## 2-atom Bi cluster on the bare, p(2×2)-reconstructed Ge(100) surface with buckled dimers, most favorable lying-down configuration
r²SCAN+rVV10 results
minimum Bi–Bi distance within the cluster: 3.01 Å
shortest bond length to surface Ge: 2.76 Å
total Bader charge of the cluster: 0.24 e
Hirshfeld net spin population N↑ − N↓ of the cluster: 0.0 μB
cluster–substrate binding energy excluding the relaxation of the detached cluster (positive = bound): 4.11 eV

## a 3-atom Bi cluster on bare TaC(100), lowest flat-lying form
r²SCAN+rVV10 results
minimum Bi–Bi distance within the cluster: 2.94 Å
shortest bond length to surface Ta: 3.05 Å
total Bader charge of the cluster: -0.43 e
Hirshfeld net spin population N↑ − N↓ of the cluster: 0.0 μB
cluster–substrate binding energy excluding the relaxation of the detached cluster (positive = bound): 3.80 eV